formula; symmetry; theory; remark; ΔE_mix vs. C2 Li2In2S3Se and C2 Li2Ga2S3Se [meV atom⁻¹]
Li2InGaS3Se; P1; PBEsol+D3(BJ); doubtful: it includes the strain energy of another functional's geometry; 1.206